| formula | symmetry | case | method | remark | result |
|---|---|---|---|---|---|
| 6-atom manganese cluster on oxygen-covered Ru(0001) (1/4 monolayer, hcp hollows, 2×2) | - | lowest form found, unreacted with the surface | RPBE | the same calculation in r2SCAN+rVV10 missed its lab check; a larger cell may hold a lower, longer shape; rests on an intact structure that is metastable against reacting with the surface; a cluster reacted with the surface in this method | per-atom dissociation energy of the supported cluster into isolated adatoms 0.26 eV; E_(N−1) + E_1 − E_N (adsorbed clusters and isolated adatom) 0.11 eV; average binding energy per atom of the supported cluster, free-atom reference (positive = bound) 2.79 eV; ΔE of fission into supported clusters of size 4 and 2 -0.04 eV; ΔE of fission into supported clusters of size 3 and 3 -0.04 eV |
| Si2H6* → 2 SiH3* over Si-terminated NiSi2(111) bearing 7.8 CO per nm² | - | 1.15 nm² cell | harmonic transition-state theory on optB88-vdW//rev-vdW-DF2 | the same calculation in rev-vdW-DF2 missed its lab check on clean surfaces' barriers; the surface itself rearranges; the layer rearranges into a lower form than its reference; the layer has a lower arrangement that the search missed; counts from the reactant's rearranged layer; the top may be too high, as its layer is in a higher form than the reactant's; the layer is metastable | lg(k_fwd/s⁻¹) at 200 °C -3.7; lg(k_fwd/s⁻¹) at 300 °C -1.1; lg(k_fwd/s⁻¹) at 400 °C 0.8 |
| GaP | - | pair made of substitutional oxygen on the phosphorus site and substitutional silicon on the gallium site, charge -1, spin 1/2, about C1 symmetry, nucleus: P with 4 Ga at 2.35 to 2.57 Å, 5.22 Å from the atom with the most spin | HSE06 hybrid DFT | this charge is never the stable one; the isotropic part lacks core polarization | isotropic ³¹P hyperfine coupling constant 320 MHz; dipolar ³¹P hyperfine coupling T (A∥ = A_iso + 2T) 9.65 MHz |
| protolytic elimination of HBr from Sc(CH3O)2Br + CH3OH to form Sc(CH3O)3 in the gas phase | - | - | collision-limit rate theory on PW6B95-D3(BJ)//ωB97X-D3(BJ) | the same calculation in ωB97M-V missed its lab check on rates; no saddle was found, and the real rate may be far lower | log10 k_∞ at 100 °C (upper limit, k_∞ in cm³ molecule⁻¹ s⁻¹) -16.7; log10 k_∞ at 200 °C (upper limit, k_∞ in cm³ molecule⁻¹ s⁻¹) -15.2; log10 k_∞ at 300 °C (upper limit, k_∞ in cm³ molecule⁻¹ s⁻¹) -14.3; log10 k_∞ at 400 °C (upper limit, k_∞ in cm³ molecule⁻¹ s⁻¹) -13.6 |
| initially bare RuAl(110), after adsorbing 16.0 Cl per nm² | - | removal of one surface atom as AlCl3(g), 1.00 nm² cell | rev-vdW-DF2//r2SCAN+rVV10 | not checked against measurements; a rebuilt layer, which a real surface needn't reach; an upper bound; r2SCAN+rVV10's magnetism here may be an artefact | minimum removal energy over the sites sampled, any ligands coming from the surface 0.76 eV |
| In-Ga-Zn oxide (amorphous, 1:1:4 metal atomic ratio) | - | Zn atom (bonded to 4 O; 3.92 Å from the defect) at an O vacancy (charge +2; the missing O was bonded to 1 Ga and 3 Zn; nearest metals Ga at 1.8 Å, Zn at 2.0 Å, Zn at 2.3 Å, Zn at 2.5 Å and Ga at 2.9 Å) | HSE06 on r2SCAN geometries | such values missed their lab check; a learned potential made the glass; the sign means little, as η is near 1 | ⁶⁷Zn NMR quadrupolar coupling parameter C_Q -11.1 MHz |
| In-Ga-Zn oxide (amorphous, 1:4:1 metal atomic ratio) | - | O atom (bonded to 2 Ga and 1 Zn; 1.97 Å from the defect) at an O vacancy holding two H (charge +2; as one H on metal and a hydroxyl; the missing O was bonded to 2 Ga and 1 Zn; nearest metals Ga at 1.9 Å, Ga at 2.2 Å, Zn at 2.6 Å, Ga at 3.0 Å and Ga at 3.6 Å) | r2SCAN meta-GGA | not checked against measurements; a learned potential made the glass; without the cell's charged background, about 0.2 eV higher per unit of positive charge; with the core hole its sign may differ | initial-state oxygen 1s core-electron binding energy minus its mean value in the film without defects 0.39 eV; initial-state O 1s core-level shift (CLS) from the same atom's binding energy in the pristine structure 0.42 eV |
| sinoite (Si2N2O) | - | substitutional scandium on the silicon site, net spin 2 μB at charge +1 and 1 μB at charge 0 | DD-r2SCAN | such values missed their lab check | vertical emission energy for radiative capture of an electron by the defect in charge state +1 6.01 eV; E_abs for hole photoemission to the valence band from q = +1 (vertical) 2.04 eV |
| polar Pca2₁ phase of Hf0.5Zr0.5O2 with 6.25 cat.% Ce | - | (001) film at +3% biaxial strain, one quasi-random Hf15Zr15Ce2O64 cell, uniform polarization reversal with oxygen crossing the cation planes, through Pbcm | HSE06 on r2SCAN+rVV10 geometries | not checked against measurements | energy barrier to polarisation reversal, ΔE_b 204.0 meV per formula unit |
| the reaction Si3H8* → SiH3SiHSiH3* + H* on Si-terminated Mo3Si(110) precovered with 5.9 I per nm² | - | 1.35 nm² cell | rev-vdW-DF2 | the layer rearranges into a higher form than its reference, and a lower one may exist | transition-state Si–H bond length for the bond being broken 2.24 Å; magnitude of the imaginary vibrational wavenumber at the saddle point, slab kept rigid 432 cm^-1; net QTAIM charge on the adsorbate in the transition state -0.36 e; ΔZPE‡ (forward) -0.04 eV |
| aqueous conversion of [Pd(C2H7NO)2]²⁺ (square planar, singlet, ligand bound by 2 alcohol OH and 2 amine N, protonated at coordinated alcohol O ×2) to [Pd(C2H7NO)2(H2O)]²⁺ (square planar, singlet, ligand bound by 1 alcohol OH and 2 amine N, protonated at alcohol O and coordinated alcohol O) | - | balanced by liquid water; ligand, in any protonation state: ethanolamine | LC-ωPBE-D3(BJ)/SMD//B3LYP-D4 with no outer waters | not checked against measurements | standard-state Gibbs free energy change (25 °C) 14.0 kJ mol⁻¹ |
| amorphous In-Ga mixed oxide with a molar In-to-Ga ratio of 2:1 | - | In atom (bonded to 6 O; 3.23 Å from the defect) at interstitial H (charge -1; as H on metal; nearest metals Ga at 1.8 Å, In at 1.9 Å, Ga at 2.5 Å, Ga at 2.9 Å and Ga at 3.1 Å) | r2SCAN meta-GGA | not checked against measurements; a learned potential made the glass; usually not the lowest form at this charge; without the cell's charged background, about 0.2 eV higher per unit of positive charge; with the core hole its sign may differ | initial-state indium 1s core-electron binding energy minus its mean value in the film without defects 0.26 eV; initial-state In 1s core-level shift (CLS) from the same atom's binding energy in the pristine structure 0.01 eV |
| AlN | - | pair made of substitutional silicon on the aluminum site and substitutional zinc on the aluminum site, charge +1, C1 symmetry | RPBE at r2SCAN's lattice | - | interatomic distance d_Si–N from the defect Si, averaged over 4 adjacent N atoms 1.775 Å |
| gaseous Ru(cod)(CO)2 | - | name: dicarbonyl(1,5-cyclooctadiene)ruthenium | binary-encounter-Bethe (BEB) theory on Hartree-Fock orbitals with an ωB97M-V threshold | not checked against measurements | total electron-impact ionization cross section Q_ion(10 eV) 0.848 Å² |
| H_i in a-In-Ga-Sn-O (In:Ga:Sn = 4:1:1) | - | charge -1, as a hydroxyl whose O is bonded to In at 2.17 Å, In at 2.26 Å, In at 2.26 Å, with the next O 1.38 Å from H | r2SCAN meta-GGA | a learned potential made the glass; this method's wavenumbers just missed their lab check | calculated harmonic O-H stretch frequency 2110 cm^-1; bond length d(O-H) 1.053 Å; Q_B(H) 0.63 e |
| wurtzite GaN | P63mc | F on N's site, charge +2 | PBEsol (partly with r2SCAN force constants) + T-matrix | not checked against measurements; the defect's scattering is probably a little low; a charged defect's resonance can depend on the cell's size | lowest resonant phonon-scattering frequency, sharp or broad, from the scattering phase shifts 3.2 THz |
| rocksalt PbSe | - | substitutional zinc on the lead site | r2SCAN+rVV10 with HSE06 band edges | this method missed its lab check | stable dopant charge state q (the only one) 0.00 e |
| rhombohedral LaAlO3 | - | substitutional manganese on the aluminum site, in its lowest form at each charge | r2SCAN meta-GGA | rough, as the host's stress is far from linear; the supercell may bias an open shell's anisotropy; not checked against measurements | lowest eigenvalue of the elastic dipole tensor in charge state -1, with the Fermi level at the VBM (positive for lattice expansion) 14.7 eV; elastic dipole tensor, middle principal component, q = -1, E_F at VBM, positive if the defect expands the lattice 17.0 eV; highest principal component of the elastic dipole tensor, P_max (charge state -1, Fermi level at the valence band maximum, positive for expansion of the host) 17.0 eV |
| nitrided SiO2 on 4H-SiC(11-20) | - | Si atom (bonded to 4 C at 1.88 to 1.91 Å; 4.2 Å from the defect's centre; 5.3 Å into the 4H-SiC from the interface) at interstitial H (charge +1; 1.9 Å into the 4H-SiC from the interface) in a stack | r2SCAN ΔSCF on HSE06 geometries | atoms' shifts narrowly missed their lab check; one small model of the interface; the frozen core made Si's shifts 12% too large in test molecules | ΔE_B(Si 2p) relative to the same atom in the defect-free system 0.40 eV |
| CH2N adsorbed on Ru/Si-terminated CsCl-type RuSi(110) precovered with 14.4 Si per nm² | - | 0.97 nm² cell | optB88-vdW//rev-vdW-DF2 | the same calculation in rev-vdW-DF2 missed its lab check on clean surfaces | formation energy (gas-phase references: CH4, NH3, H2) 0.48 eV; weakening of adsorption relative to the clean surface (positive if weaker) -0.55 eV |
| β-Si3N4 | P63/m | interstitial B | r2SCAN with HSE06 band edges | a lower state may be missing | lowest thermodynamically stable charge state -4 e |
| reaction Ni(CH2CHCH2)(Cp)* → Ni(CH2CHCH2)* + (Cp)* on Ni/Si-terminated NiSi(111) precovered with 2.6 H per nm² | - | 1.16 nm² cell | harmonic transition-state theory on RPBE//rev-vdW-DF2 | the layer rearranges into a higher form than its reference, and a lower one may exist; the barrier may be too high, as the path starts above the reactants' lowest state; DFT didn't follow the whole path; may be too fast, as any rise to the separated fragments isn't counted; the reactant is unbound in this method, so this means little | lg(k_fwd/s⁻¹) at 200 °C 5.9; lg(k_fwd/s⁻¹) at 300 °C 7.2; lg(k_fwd/s⁻¹) at 400 °C 8.1 |
| OsSi | Pm-3m | free-standing 3.95 nm thick (110) film, 19 atomic layers | r2SCAN meta-GGA | - | relaxed d_1,2 (top layer = 1) 2.067 Å; relaxed d_2,3 (top layer = 1) 2.077 Å; relaxed d_3,4 (top layer = 1) 2.078 Å |
| ligand-exchange pathway from RhCl3 + SiH2I2 to RhCl2I + SiH2ClI in the gas phase | - | - | ωB97M-V//ωB97X-D3(BJ) | not checked against measurements; a ground state's spin is unsure | H(products) − H(reactants) at 298 K -64.7 kJ mol⁻¹; Gibbs free energy of the products relative to the reactants at 100 °C and 1 bar -71.4 kJ mol⁻¹; Gibbs free energy of the products relative to the reactants at 200 °C and 1 bar -73.2 kJ mol⁻¹; Gibbs free energy of the products relative to the reactants at 300 °C and 1 bar -75.1 kJ mol⁻¹; Gibbs free energy of the products relative to the reactants at 400 °C and 1 bar -77.0 kJ mol⁻¹ |
| In-Ga-Zn oxide (amorphous, 2:1:3 metal atomic ratio) | - | O atom (bonded to 3 In and 1 Zn; 3.31 Å from the defect) at an O vacancy holding one H (charge -1; as H on metal; the missing O was bonded to 2 In and 1 Ga; nearest metals In at 1.9 Å, Ga at 1.9 Å, In at 2.4 Å, Zn at 2.6 Å and Zn at 3.3 Å) | HSE06 on r2SCAN geometries | such values missed their lab check; a learned potential made the glass; it may ionize in a larger cell; metals trap two of the electrons, and in HSE06 such forms are almost never as stable as charge +1 | ¹⁷O quadrupolar coupling constant C_Q 2.53 MHz |
| 2H-WS2:Te (P63/mmc, [Te] = 7.7×10²⁰ cm⁻³, 2.08% of S sites) | - | bulk layered crystal, periodic array of neutral dopants, at the undoped r2SCAN+rVV10 lattice, no spin-orbit coupling | HSE06 on r2SCAN+rVV10 geometries | this method missed its lab check | theoretical shift in bandgap energy from the undoped to the doped crystal (host-like band edges) -0.042 eV |
| 4H-SiC | - | pair made of substitutional titanium on the silicon site and a native carbon interstitial, 4H polytype, charge +1, spin 1/2, on the quasi-cubic site of Si, about Cs symmetry | DD-PBE0 on HSE06 geometries | this charge is never the stable one | total spin population on the C atoms 0.58 electrons; total spin population on the Si atoms 0.13 electrons; total spin population on the Ti atoms 0.28 electrons |
| RhCl(CO)2(a) → RhCl(CO)(a) + CO(a) on hydrogen-precovered rhodium (211) at 11.2 H nm⁻² | - | 1.07 nm² cell | RPBE//rev-vdW-DF2 | the barrier may be too high, as the path starts above the reactants' lowest state; any barrier to entering the layer is left out | transition-state level on the energy profile, with the gas-phase reactant as zero -1.64 eV |
| gaseous OsCp | - | name: (cyclopentadienyl)osmium | binary-encounter-Bethe (BEB) theory on G0W0 levels//ωB97X-D3(BJ) | not checked against measurements; a structure keeps a stray imaginary mode | total electron-impact ionization cross section Q_ion(50 eV) 19.7 Å²; total electron-impact ionization cross section Q_ion(70 eV) 20.1 Å²; total electron-impact ionization cross section Q_ion(100 eV) 19.1 Å²; total electron-impact ionization cross section Q_ion(200 eV) 14.9 Å²; total electron-impact ionization cross section Q_ion(500 eV) 8.62 Å²; total electron-impact ionization cross section Q_ion(1000 eV) 5.20 Å² |
| amorphous In-Zn oxide (In:Zn = 1:2) | - | O atom (bonded to 1 In and 3 Zn; 3.68 Å from the defect) at an O vacancy holding two H (charge 0; as two H on metals; the missing O was bonded to 1 In and 3 Zn; nearest metals Zn at 1.9 Å, Zn at 2.0 Å, In at 2.1 Å, Zn at 2.7 Å and Zn at 2.9 Å) | r2SCAN meta-GGA | such values missed their lab check; a learned potential made the glass; the sign means little, as η is near 1 | ¹⁷O quadrupolar coupling constant C_Q 2.76 MHz; asymmetry η_Q of the quadrupole coupling tensor 0.97 |
| sapphire (Al2O3) | - | pair made of substitutional zinc on the aluminum site and substitutional zinc on the aluminum site, charge 0, spin 1, about Ci symmetry, nucleus: O with 4 Al at 1.87 to 2.01 Å, 2.59 Å from the atom with the most spin, mean of 2 alike | DD-PBE0 on HSE06 geometries | HSE06, which gave the structure, may spread the hole too far | ¹⁷O A_iso -5.50 MHz; axial component of the ¹⁷O hyperfine tensor, (A∥ − A_iso)/2 -6.06 MHz; C_Q(¹⁷O) 1.28 MHz; site spin magnetisation (Voronoi-cell integration) 0.066 electrons |
| aminated monoclinic HfO2(001), with 3.8 bridging NH2 and 3.8 bridging OH per nm², then modified (added HCl: 5.7 per nm²) | - | recoil ejection of Cl from the surface, kick along the outward normal to the Cl atom, which has no covalent bonds to the surface and lies 0.08 Å below the highest atom, 1.06 nm² cell at 0 K | RPBE on r2SCAN geometries | not checked against measurements; it's an ion on the surface but leaves neutral, so this includes moving an electron | vertical dissociation energy for removing a neutral chlorine atom at fixed geometry 4.89 eV |